According to DFT (r2SCAN), orthorhombic Nb1 W1 in No. 25 has a resistivity at 300 K of 67 μΩ cm.
According to DFT (r2SCAN), trigonal Nb1 Ta1 W4 in No. 164 has a resistivity at 300 K of 4 μΩ cm.
According to DFT (r2SCAN), tetragonal Ca1 Mg2 Pt2 in No. 139 has a resistivity at 300 K of 8 μΩ cm.
According to DFT (r2SCAN), V3Ru in Fm-3m has a resistivity at 300 K of 8 μΩ cm.
According to DFT (PBEsol), delta′-NbN in P63/mmc (+1.6% uniaxial strain along [0001], other dimensions held) has a resistivity at 300 K of 17 μΩ cm. In the lab, unstrained NbN (phase not stated) shows a resistivity of 58 μΩ cm.
At the DFT (r2SCAN) level, rhombohedral Pd1 Rh1 in No. 166 shows a resistivity at 300 K of 10 μΩ cm.
At the DFT (r2SCAN) level, tetragonal Ag1 Zr4 in No. 139 shows a resistivity at 300 K of 59 μΩ cm.
According to DFT (PBEsol), tetragonal As1 Hf1 P1 in No. 129 has a resistivity at 300 K of 34 μΩ cm.
According to DFT (PBEsol), TiAs in P63/mmc has a resistivity at 300 K of 32 μΩ cm.
At the DFT (r2SCAN) level, tetragonal B2 Mo3 in No. 127 shows a resistivity at 300 K of 21 μΩ cm.
At the DFT (r2SCAN) level, monoclinic Hf1 Mo1 Ta1 W1 in No. 6 (same cell size and shape as TiTaWMo) shows a resistivity at 300 K of 15 μΩ cm.
According to DFT (r2SCAN), Pd in Fm-3m (+1.5% biaxial strain in the (111) plane, other dimensions held) has a resistivity at 300 K of 11 μΩ cm. In experiments on unstrained Pd (Fm-3m), the resistivity is 11 μΩ cm (293 K).
According to DFT (PBEsol), MgLaCuZn in F-43m has a resistivity at 300 K of 35 μΩ cm.
At the DFT (r2SCAN) level, AlB2-type VB2 in No. 191 shows a resistivity at 300 K of 8 μΩ cm. Experiment gives it a resistivity of 16 μΩ cm (AlB2 type, 293 K).
At the DFT (r2SCAN) level, hexagonal Ba1 Cu2 Ni3 in No. 191 shows a resistivity at 300 K of 23 μΩ cm.
According to DFT (PBEsol), tetragonal Au3 Si1 in No. 140 (same cell size and shape as Ir3Si) has a resistivity at 300 K of 16 μΩ cm.
At the DFT (PBEsol) level, monoclinic C1 La4 S2 Se1 in No. 10 (same cell size and shape as Y4CSeS2) shows a resistivity at 300 K of 35 μΩ cm.
According to DFT (PBEsol), tetragonal Rh1 V2 W1 in No. 123 (same cell size and shape as Ti2WRh) has a resistivity at 300 K of 76 μΩ cm.
According to DFT (PBEsol), orthorhombic Si4 Ta1 Ti1 in No. 22 has a resistivity at 300 K of 12 μΩ cm.
At the DFT (PBEsol) level, CoPdSi2 in Pmc21 (on the lattice of IrPdSi2) shows a resistivity at 300 K of 42 μΩ cm.
According to DFT (PBEsol), cubic Ag2 B1 Pd6 in No. 225 has a resistivity at 300 K of 3 μΩ cm.
According to DFT (PBEsol), ZrVWSi6 in Fmm2 has a resistivity at 300 K of 24 μΩ cm.
At the DFT (r2SCAN) level, cubic Hf1 Mg1 Zn2 in No. 225 shows a resistivity at 300 K of 13 μΩ cm.
At the DFT (PBEsol) level, tetragonal Rh1 Si6 Sr1 in No. 123 shows a resistivity at 300 K of 16 μΩ cm.
At the DFT (PBEsol) level, cubic Al1 Y2 Zn1 in No. 225 shows a resistivity at 300 K of 33 μΩ cm.
At the DFT (r2SCAN) level, trigonal BaSi2 in No. 164 (pressure: 2 GPa) shows a resistivity at 300 K of 28 μΩ cm.
At the DFT (PBEsol) level, hexagonal Ni3 Ti4 in No. 191 shows a resistivity at 300 K of 37 μΩ cm.
At the DFT (PBEsol) level, orthorhombic Ba1 Ge1 In2 Mg1 in No. 44 shows a resistivity at 300 K of 83 μΩ cm.
At the DFT (PBEsol) level, Zr2GaS4 in P2/m shows a resistivity at 300 K of 90 μΩ cm.
At the DFT (PBEsol) level, monoclinic Si2 Ti1 Zr1 in No. 11 shows a resistivity at 300 K of 21 μΩ cm.
At the DFT (r2SCAN) level, cubic Au1 Ti1 Zn2 in No. 216 (same cell size and shape as TiPdZn2) shows a resistivity at 300 K of 34 μΩ cm.
According to DFT (PBEsol), tetragonal Cu1 Pd1 V2 in No. 123 has a resistivity at 300 K of 24 μΩ cm.